Calculations on Ca₃Ti₂O₇(110) [Cmc2₁] covered by Ta₂N(101̄0) [P3̄1m] with r2SCAN+rVV10 (remark: this method failed a lab check: work of separation) yield an ideal work of separation of 2.35 J/m2.
Calculations on CdTe(110) [F4̄3m] covered by BaTiO₃(010) [Amm2] with r2SCAN+rVV10 yield an ideal work of separation of 0.40 J/m2, a closest atomic contact across the interface of 2.20 Å and an interfacial dipole shift of -0.54 eV.
With a dielectric-dependent hybrid + spin-orbit coupling, we obtain for PbSnO3/LaInO3 on PbSnO3(001) a VBO (PbSnO₃ − LaInO₃) of 0.495 eV, a calculated band gap of PbSnO₃ of 3.003 eV and a calculated band gap of LaInO₃ of 4.862 eV.
Calculations on an YB₂/α-Ga₂O₃(0001) stack with r2SCAN meta-GGA yield an interfacial energy of -3.02 J/m2.
With r2SCAN meta-GGA, we obtain for a ScNi₂/Si(110) stack an interfacial energy of -0.21 J/m2.
With r2SCAN meta-GGA, we obtain for a Mo₃P/AlAs(110) stack an interfacial energy of 1.32 J/m2.
Calculations on MoSe₂(0001) [P6₃/mmc] covered by Ni₃N(101̄1) [P6₃22] with r2SCAN+rVV10 (remark: this method failed a lab check: work of separation) yield an ideal work of separation of 1.53 J/m2.
With r2SCAN+rVV10 with HSE06 band edges, we obtain for the Cs₂HgO₂(001) [I4/mmm]/Ge₄As₂Te₇(0001) [R3̄m] heterojunction a VBO (Cs₂HgO₂ − Ge₄As₂Te₇) of -0.45 eV and a CBO (Cs₂HgO₂ − Ge₄As₂Te₇) of 2.79 eV.
With r2SCAN+rVV10, we obtain for RuSi(100) [P2₁3] covered by InSe(0001) [P6̄m2] an ideal work of separation of 0.78 J/m2, a closest atomic contact across the interface of 2.47 Å and an interfacial dipole shift of -0.14 eV.
Calculations on a bilayer with PtO₂ on top of SnSe₂ with r2SCAN+rVV10 yield an Eb of 15.43 meV/Å², an interface spacing of 3.009 Å and a dipole-induced potential step at the interface of 0.192 eV.
Calculations on Si(111) [Fd3̄m] covered by CoSi₂(111) [Fm3̄m] with r2SCAN+rVV10 yield a closest atomic contact across the interface of 2.34 Å.
With r2SCAN+rVV10, we obtain for K₂PtCl₄(111) [P4/mmm] covered by RbNdS₂(101̄1) [R3̄m] an ideal work of separation of 0.49 J/m2, a closest atomic contact across the interface of 2.98 Å and an interfacial dipole shift of -0.28 eV.
With r2SCAN+rVV10 with HSE06 band edges, we obtain for the Ba₂TiO₄(101̄) [P2₁/c]/GaN(110) [F4̄3m] heterojunction a VBO (Ba₂TiO₄ − GaN) of -1.90 eV and a CBO (Ba₂TiO₄ − GaN) of 0.86 eV.
Calculations on Ni(111)/NiSi(011) (MnP type) with r2SCAN+rVV10 yield an equilibrium interface separation deq of 1.63 Å.
With r2SCAN+rVV10 with HSE06 band edges, we obtain for TiN(001)/C(001) (diamond structure) an n-SBH of 4.22 eV.
Calculations on the CaO₂H₂(0001) [P3̄m1]/Zn₂SnO₄(101) [Imma] [spinel (111)] heterojunction with r2SCAN+rVV10 with HSE06 band edges yield a VBO (CaO₂H₂ − Zn₂SnO₄) of -1.54 eV and a CBO (CaO₂H₂ − Zn₂SnO₄) of 1.79 eV.
Calculations on LaFeO₃(110) [Pnma] covered by Rb₂Se(111) [Fm3̄m] with r2SCAN+rVV10 yield an ideal work of separation of 0.75 J/m2, a closest atomic contact across the interface of 2.82 Å and an interfacial dipole shift of 0.16 eV.
With r2SCAN+rVV10, we obtain for Pnma ZrPtGe(101) on Cmcm Y3Ge4(001) an ideal work of separation of 3.13 J/m2, a closest atomic contact across the interface of 2.60 Å and a contact potential difference of 0.82 eV.
Calculations on ZrSi2 on F-terminated diamond(110) with r2SCAN with HSE06 band edges (remark: this method failed its lab check) yield an n-SBH of 0.30 eV and a p-SBH of 4.99 eV.
Calculations on nickel impurity on the Ti site at the C49 TiSi₂(021)/Si(110) interface (1.19×10¹⁴ per cm²) with r2SCAN meta-GGA (remark: another sort of site lies lower; a nearly equal site gives another shift; an idealized interface; this method failed its lab check) yield a ΔφBn, doped minus clean interface of 0.18 eV.
With r2SCAN+rVV10, we obtain for Cr(110)/ZrSiO₄(100) (zircon type) an equilibrium interface separation deq of 1.69 Å.
With r2SCAN meta-GGA, we obtain for an YPb₃/3C-SiC(100) stack an interfacial energy of 1.51 J/m2.
Calculations on Cmcm TiSi2(010) on P41212 TeO2(100) with r2SCAN+rVV10 (remark: this method failed a lab check: work of separation) yield an ideal work of separation of 2.50 J/m2.
With r2SCAN+rVV10, we obtain for F-43m ZnTe(100) on F-43m AlSb(100), fit 2 (remark: this method missed its lab check) a CBO (ZnTe − AlSb) of 0.37 eV.